First-principles data

Nb₂AsP (#44), (010)-oriented surface, slab thickness = 8.5 Å by r2SCAN+D3(BJ)-ATM => surface energy 2.93 J/m2
Ga₅P₃As₂ (#160), (112̄0)-oriented surface, slab thickness = 4.0 Å by PET-MAD-S 1.6 (machine-learned potential) => surface energy 0.63 J/m2